Calculated properties

unsupported 6-cation-layer slab model of the brookite TiO2 (001) surface, NH3 adsorbed on both surfaces at 1 per 50 Å² each, indexed to lattice parameters 9.2, 5.4 and 5.1 Å
functional: r2SCAN on r2SCAN+rVV10 geometries
remark: not checked against measurements
surface energy (mean of both faces, relative to the crystal and free NH3 at 0 K): 0.82 J/m2
energy change from the bare film (per NH3 taken up, negative if favorable): -1.011 eV

Mo(PF2)(PF3)2* → Mo(PF3)2* + PF2* on Mo(110)
functional: RPBE//rev-vdW-DF2
remark: this method puts whole depositions too far uphill
reaction energy (each species adsorbed separately): -1.10 eV

gaseous SiMe3(tBu), name: (tert-butyl)trimethylsilane
functional: ωB97X-D3(BJ)
shortest Si-C distance (center to ligand): 1.877 Å
longest Si-C distance (center to ligand): 1.898 Å
smallest C-Si-C angle: 109 degrees
largest C-Si-C angle: 110 degrees

Ta(CH3)2NCl2* + H* → Ta(CH3)NCl2* + CH4* on the N-terminated ε-TaN(10-11) surface
functional: harmonic transition-state theory on optB88-vdW//rev-vdW-DF2
remark: the same calculation in rev-vdW-DF2 missed its lab check on barriers; a lower path, on which other bonds change too, may exist; a much lower path may exist
log10 of the forward rate constant in s⁻¹ (200 °C, per site at unit coverages): -7.0
log10 of the forward rate constant in s⁻¹ (300 °C, per site at unit coverages): -3.5
log10 of the forward rate constant in s⁻¹ (400 °C, per site at unit coverages): -1.0
log10 of the backward rate constant in s⁻¹ (300 °C, per site at unit coverages): -6.3

LaPdHg (P-62m), r2SCAN structure
functional: r2SCAN
product ρλ of resistivity and mean free path (constant mean free path, along a): 22.7 ×10⁻¹⁶ Ω m²
product ρλ of resistivity and mean free path (constant mean free path, along c): 11.9 ×10⁻¹⁶ Ω m²
product ρλ of resistivity and mean free path (constant mean free path, from the conductivity's mean over directions): 17.4 ×10⁻¹⁶ Ω m²

cluster of 6 W atoms on Ir(111), energetically best arrangement flat on the substrate
functional: r2SCAN+rVV10
shortest W-W distance within the cluster: 2.60 Å
shortest distance to a surface Ir atom: 2.49 Å
net Bader charge on the cluster: 2.94 e
net Hirshfeld spin moment on the cluster: 0.0 μB
adhesion energy against the free cluster frozen in this shape (positive if bound): 25.26 eV

an isolated pair of neutral B and Rh atoms, lowest electronic state found, head-on collision, by centre-of-mass energy
functional: scalar-relativistic r2SCAN
remark: not checked against measurements
distance of closest approach (at 1000 eV): 0.3823 Å
distance of closest approach (at 3000 eV): 0.2428 Å

a-SiO2 surface, OH coverage 4.1 nm⁻², etch step (*O)Si(OH)3 + H2O(g) → *OH + Si(OH)4(g) (H2O breaking the last Si-O back bond; once the site has reacted with 1 H2O), reactant-state bonds at one Si centre: r(Si–O) = 1.61/1.62/1.63/1.64 Å, cell area = 1.45 nm²
functional: r2SCAN+rVV10
remark: one patch of a glass that a learned potential made; one site of one small amorphous model; the surface is metastable, as it has a lower form
length of the new O-H bond in the product: 0.97 Å

W (Im-3m), in tension along [111], other stresses relaxed
functional: r2SCAN
distance between the W-W neighbours that the load stretches most (at 12.5% tensile strain): 3.085 Å
distance between the W-W neighbours that the load stretches most (at 15% tensile strain): 3.154 Å
distance between the W-W neighbours that the load stretches most (at 17.5% tensile strain): 3.223 Å
distance between the W-W neighbours that the load stretches most (at 20% tensile strain): 3.291 Å
distance between the W-W neighbours that the load stretches most (at 22.5% tensile strain): 3.360 Å
distance between the W-W neighbours that the load stretches most (at 25% tensile strain): 3.428 Å

gaseous YF, name: yttrium monofluoride
functional: binary-encounter-Bethe (BEB) theory on Hartree-Fock orbitals with an ωB97M-V threshold
remark: not checked against measurements; Hartree-Fock's electronic state may differ from DFT's
total electron-impact ionization cross section at 50 eV: 6.46 Å²
total electron-impact ionization cross section at 70 eV: 6.34 Å²
total electron-impact ionization cross section at 100 eV: 5.92 Å²
total electron-impact ionization cross section at 200 eV: 4.58 Å²
total electron-impact ionization cross section at 500 eV: 2.71 Å²
total electron-impact ionization cross section at 1000 eV: 1.65 Å²

β-ZrF4(100) plus one ZrF4 formula unit, reaction Zr* + 4 F* + 2 pyridine(g) → ZrF4(py)2(g) (py = pyridine) at the added Zr atom (originally bonded to 6 F), 1.54 nm² slab cell
functional: rev-vdW-DF2//r2SCAN+rVV10
remark: not checked against measurements
overall reaction energy per atom removed: -0.57 eV

electron-impact dissociative attachment of ReH2 gas forming ReH and H⁻
functional: ωB97M-V//ωB97X-D3(BJ)
remark: not checked against measurements; a ground state's spin is unsure
thermochemical threshold energy at 0 K: 1.72 eV

single Co atom on Te-deficient freestanding monolayer 1H-MoTe2, one Te atom removed from the top surface
functional: RPBE on r2SCAN+rVV10 geometries
remark: not checked against measurements; assumes that the spin changes freely
barrier to pass through the sheet from where it lands (from above): 2.69 eV
barrier to pass through the sheet from where it lands (from below): 0.12 eV

bare Cu(111) slab, reaction RuO4 → RuO3* + O* at a full inhibitor layer of pivalic acid (bound by tBuCOOH → C5H9O2* + ½ H2; 3.4 per nm²), in-plane cell area 1.48 nm²
functional: optB88-vdW//r2SCAN+rVV10
remark: not checked against measurements; the inhibitors move aside, over an unknown barrier
reaction energy (from the separated reactants to the adsorbed products): -1.93 eV

amorphous-phase In2O3, In atom (neighbours O at 2.07, 2.10, 2.13 and 2.22 Å; H at 1.94 Å; nearest metal In at 3.30 Å; 1.94 Å from the defect) at an O vacancy holding two H (charge +2; as one H on metal and a hydroxyl; the missing O was bonded to 4 In; nearest metals In at 2.0 Å, In at 2.1 Å, In at 2.7 Å, In at 2.8 Å and In at 3.8 Å)
functional: HSE06 ΔSCF on r2SCAN geometries
remark: not checked against measurements; a learned potential made the glass; without the cell's charged background, about 0.2 eV higher per unit of positive charge
core-level In 3d binding-energy shift (relative to its element's mean in the defect-free film): 0.51 eV

trisilylamine adsorbed on a free monolayer of MoS2, coverage 0.72 per nm², intact
functional: r2SCAN+rVV10
net Bader charge on the adsorbate: 0.01 e
vacuum level shift on adsorption: -0.02 eV

an N dangling bond (backed by three Al) near the interface of Al2O3 on Al0.25Ga0.75N(0001), 1.1 Å into the Al0.25Ga0.75N from interface 2, the N face, (000-1), of Al0.25Ga0.75N against Al2O3, total charge 0, reaction: N• + H2 → N-H + H
functional: HSE06
remark: one path at one site in one model; the H2 is bound to the site; the released atom ends up bonded, not free; a doubtful saddle; no saddle lies above both ends; not checked against measurements
energy of the transition state relative to the neutral dangling bond alone and H2 in the gas: 0.60 eV

unsupported (100) nanosheet comprising 6 cationic layers of orthorhombic Pca21-HfO2, polar direction c, strained +1.5% along both in-plane directions, no surface passivation
functional: one-shot HSE06 on r2SCAN+rVV10 orbitals and geometries
remark: not checked against measurements; it may have no barrier to the lower form; only metastable; the k-mesh can miss a band edge
ionisation energy (mean of both faces): 8.27 eV
electron affinity (mean of both faces): 2.80 eV
computed band gap (counting any surface states): 5.47 eV

SiO2 on polar Al0.25Ga0.75N surfaces, Al atom (bonded to 3 N at 1.81 to 1.83 Å; 1.1 Å into the Al0.25Ga0.75N from the interface at the metal face (0001) of Al0.25Ga0.75N) in a stack
functional: HSE06 ΔSCF
remark: atoms' shifts narrowly missed their lab check; one small model of the interface; the frozen core made Al's shifts 12% off in test molecules
core-level Al 2p binding-energy shift (relative to the mean line inside the Al0.25Ga0.75N): 0.67 eV

the gas-phase dissociation Rh(MeCp)(CO)⁺ → Rh(MeCp)⁺ + CO
functional: ωB97M-V//ωB97X-D3(BJ)
remark: not checked against measurements
dissociation energy at 0 K: 1.51 eV

monoclinic Ga2O3, Zn at the Ga position, charge 0, spin 1/2, on the Ga site with 4 O at a mean 1.84 Å, about Cs symmetry, nucleus: Ga with 6 O at 1.92 to 2.08 Å, 2.05 Å from the atom with the most spin, mean of 2 alike
functional: DD-PBE0 on HSE06 geometries
remark: the isotropic part lacks core polarization
isotropic ⁶⁹Ga hyperfine coupling a: -50.8 MHz
axial ⁶⁹Ga hyperfine coupling b (A∥ = a + 2b): -0.62 MHz

the gas-phase reaction Co(nacnac)3 → Co(nacnac)2 + nacnac, nacnac: N,N'-dimethyl-2,4-pentanediiminato
functional: a collision-limit estimate on r2SCAN-D4//PBE0-D3(BJ)
remark: not checked against measurements; the functionals disagree widely; at the collision or kT/h limit
log10 of an upper bound on the high-pressure rate constant in s⁻¹ (400 °C): 13.1

InAs, Co at the In position
functional: r2SCAN+rVV10
unpaired electrons (charge 0): 2
unpaired electrons (charge -1): 3
local moment on the Co atom (charge 0, in its PAW sphere): 2.13 μB
local moment on the Co atom (charge -1, in its PAW sphere): 2.27 μB

RuAl (Pm-3m), free-standing 1.9 nm thick (110) film, 9 atomic layers, with 7.9 H atoms/nm² adsorbed in an ordered layer on the top face, 300 K, current along [001]
functional: PBEsol on rescaled r2SCAN geometries
remark: not checked against measurements; a slightly lower magnetic state may exist
ballistic conductance per width (Fermi level shifted by -0.2 eV): 27.8 G₀/nm
ballistic conductance per width (Fermi level shifted by -0.1 eV): 29.2 G₀/nm
ballistic conductance per width (Fermi level shifted by +0.1 eV): 26.2 G₀/nm
ballistic conductance per width (Fermi level shifted by +0.2 eV): 24.1 G₀/nm

adsorbed CH3C(O)NCH2 on Ni(111)
functional: rev-vdW-DF2
remark: this method missed its lab check
adsorption energy (negative if bound): -2.19 eV
formation energy (against CH4(g), NH3(g), H2O(g) and H2(g)): 2.76 eV

gaseous 2-C4F6, name: hexafluoro-2-butyne
functional: r2SCAN-D4//ωB97X-D3(BJ)
remark: not checked against measurements
anion vertical detachment energy: 2.54 eV

CH2CO* dissociation to CH2C* + O* at the (111) surface of platinum
functional: rev-vdW-DF2
C-O distance in the transition state (breaking bond): 1.92 Å
magnitude of the transition state's imaginary frequency (rigid slab): 436 cm-1
net Bader charge on the adsorbate in the transition state: -0.60 e
zero-point correction to the forward barrier: -0.06 eV

a Si dangling bond (backed by two Si and one O) near the interface of HfO2/SiO2 on Si(001), 0.5 Å into the Si from interface 4, the lower (001) face of Si against SiO2, total charge 0, reaction: Si-H → bare Si + H in a nearby bond
functional: r2SCAN
remark: one path at one site in one model; the bonds that change differ from those named; the same calculation in HSE06 missed its lab check
forward barrier: 2.77 eV
reverse barrier: 0.98 eV
reaction energy (final less initial state): 1.80 eV

gas-phase reaction MoCl3(OiPr)2 → MoCl2(OiPr)2 + Cl
functional: PBE0-D3(BJ)
bond dissociation enthalpy at 298 K: 274.9 kJ/mol
reaction entropy at 298 K and 1 bar: 144 J/(mol K)

zinc-blende InP (F-43m), C on P's site next to S on P's site, charge 0, Cs symmetry, local vibrational mode: the 2nd highest of 3
functional: RPBE at r2SCAN's lattice
harmonic wavenumber (64-site cell, one k-point): 524 cm-1

Mo(CO)⁻ + C6H6⁺ ion-pair channel of gas-phase Mo(C6H6)(CO) under electron impact
functional: ωB97M-V//ωB97X-D3(BJ)
remark: not checked against measurements; the double hybrid and the other functionals disagree; a ground state's spin is unsure; spin-contaminated
thermochemical threshold energy at 0 K: 10.90 eV

formation of WO2(N(CH3)2)Cl and SiH3Cl from WO2Cl2 and SiH3N(CH3)2 in the gas phase
functional: CCSD(T)//ωB97X-D3(BJ)
remark: not checked against measurements; its basis overbinds saddles with such heavy atoms, so the barrier is probably too low
activation enthalpy at 298 K (from separated reactants, singlet path): 3.6 kJ/mol